{"formula": "C", "sg": "#227", "case": "vacancy–Mg complex (V_C–Mg_C), charge -2, spin 1, about D3d symmetry, nucleus: C with 3 C at 1.50 Å and 1 Mg at 2.07 Å, with the most spin, mean of 6 alike", "xc": "HSE06 hybrid DFT", "principal ¹³C hyperfine coupling constant of smallest magnitude [MHz]": 33.9, "¹³C hyperfine principal value A2 (intermediate in magnitude) [MHz]": 34.1, "largest-magnitude principal value of the ¹³C hyperfine tensor [MHz]": 77.8, "core-polarization correction to the ¹³C Fermi-contact hyperfine coupling [MHz]": -16.4}